First-principles data

Sn-doped 4H-SiC (P6₃mc, 3.0×10²¹ cm⁻³, 6.25% of C sites substituted) (periodic array of neutral dopants, site beside 4 Si (hexagonal), at the undoped r2SCAN lattice, site symmetry 3m, no spin-orbit coupling) was studied in HSE06 on r²SCAN geometries (remark: not checked against measurements; another form is close in energy, and other methods may prefer it; the doped cell is a semimetal), where its calculated mean energy of the second-lowest Sn p level in the gap (above the valence band edge) equals 2.98 eV, its calculated bottom of the second-lowest Sn p level in the gap (above the valence band edge) equals 2.96 eV, its calculated top of the second-lowest Sn p level in the gap (above the valence band edge) equals 3.01 eV, its filling of the second-lowest Sn p level in the gap equals 0.0 % and its share on Sn of the second-lowest Sn p level in the gap equals 41 %.